| Crystal | Space group | System | Functional | Remark | Step dipole moment per period (positive if it lowers the work function) [D] |
|---|---|---|---|---|---|
| NiSi2 | - | A-type step on the (111) surface, CaF2-type, unreconstructed vicinal (223), 15.4 Å wide terraces terminated by a complete Si-Ni-Si trilayer, stoichiometric monolayer-high step, lowest-energy edge (PBEsol, midpoint of the chemical potential range), least coordinated atom Si (CN = 5) | LDA on rescaled PBEsol geometries | such dipoles came out smaller than the few measured ones | -0.352 |
| WSi2 | - | [1-10]-oriented step edge on the (110) face, C11b structure, unreconstructed, one layer high, from the vicinal (2 2 -1) surface with terraces 15.6 Å wide, third lowest-energy edge termination in PBEsol at midway chemical potentials, whose least coordinated atom is W with 5 neighbours, with 1 fewer Si atom per period than the crystal and its terraces would have | r²SCAN+rVV10 on rescaled PBEsol geometries | such dipoles came out smaller than the few measured ones | 0.387 |
| CoSi2 | - | A step (close-packed, with a square microfacet) on the (111) surface, fluorite structure, unreconstructed, terrace ending in a whole Si-Co-Si layer, one layer high, from the vicinal (335) surface with terraces 11.9 Å wide, third lowest-energy edge termination in PBEsol at midway chemical potentials, whose least coordinated atom is Co with 4 neighbours, with 1 fewer Si atom per period than the crystal and its terraces would have | RPBE on rescaled PBEsol geometries | such dipoles came out smaller than the few measured ones | 0.623 |
| Ir | Fm-3m | [010]-oriented step edge on the (100) face, obtained from the unreconstructed stepped (401) surface with single-layer steps and 7.7 Å terraces | r²SCAN+rVV10 on rescaled PBEsol geometries | such dipoles came out smaller than the few measured ones | 0.295 |
| Cu | Fm-3m | [011]-oriented step edge on the (100) face, obtained from the unreconstructed stepped (11 -1 1) surface with single-layer steps and 13.9 Å terraces | LDA on rescaled PBEsol geometries | such dipoles came out smaller than the few measured ones | 0.033 |
| Ru | P63/mmc | [0001]-oriented step edge on the (10-10) face, (4-1-30) vicinal slab, no reconstruction, step height 1 layer, terrace width 9.4 Å, short first interlayer spacing on the terrace, lowest-energy step-edge termination (PBEsol), minimum coordination number 7 at Ru | RPBE on rescaled PBEsol geometries | such dipoles came out smaller than the few measured ones | 0.218 |
| Mo | Im-3m | step along [1-11] on the (110) surface, unreconstructed, one layer high, from the vicinal (3 2 -1) surface with terraces 6.4 Å wide | RPBE on rescaled PBEsol geometries | such dipoles came out smaller than the few measured ones | 0.177 |
| ScAl3 | - | type-B ledge (close-packed, with a triangular microfacet as its riser) on the (111)-oriented surface, L12 structure, unreconstructed, one layer high, from the vicinal (332) surface with terraces 13.3 Å wide, lowest-energy edge termination in PBEsol at midway chemical potentials, whose least coordinated atom is Al with 7 neighbours, with 0.33 fewer Sc atoms per period than the crystal and its terraces would have | PBEsol | such dipoles came out smaller than the few measured ones | 0.288 |
| TiN | Fm-3m | close-packed ledge of type B (triangular microfacet) on the (111) surface, N-terminated,, unreconstructed single-layer step, vicinal (553) surface, terrace width 11.2 Å, most stable edge termination in PBEsol at mid-range chemical potentials, lowest-coordinated atom 3-fold N, deficit of 0.67 N atoms per period relative to bulk plus terraces | LDA on rescaled PBEsol geometries | such dipoles came out smaller than the few measured ones | 1.518 |
| MoSi2 | - | [1-10]-oriented step edge on the (110) face, C11b structure, unreconstructed, one layer high, from the vicinal (1 1 -1) surface with terraces 7.8 Å wide, lowest-energy edge termination in PBEsol at midway chemical potentials, whose least coordinated atom is Si with 5 neighbours, with 1 more Si atom per period than the crystal and its terraces would have | r²SCAN+rVV10 on rescaled PBEsol geometries | such dipoles came out smaller than the few measured ones | -0.219 |
| Co | P63/mmc | [1-100]-oriented open step edge on the (0001) face, average of the two alternating single-layer steps on the unreconstructed stepped (11-26) surface with 3.7 Å wide terraces | RPBE on rescaled PBEsol geometries | such dipoles came out smaller than the few measured ones | 0.305 |
| AlRu | Pm-3m | [1-10]-oriented step edge on the (110) face, vicinal (3 3 -1), terrace width = 8.9 Å, step height = 1 layer, unreconstructed, minimum-energy edge termination (PBEsol, midpoint μ), CN_min = 7 (Al), Al excess vs bulk + terraces = 0.5 atoms/period | PBEsol | such dipoles came out smaller than the few measured ones | 0.102 |
| Al | Fm-3m | [010]-oriented step edge on the (100) face, obtained from the unreconstructed stepped (301) surface with single-layer steps and 6.0 Å terraces | PBEsol | rough, as it depends on the slab's thickness; such dipoles came out smaller than the few measured ones | 0.047 |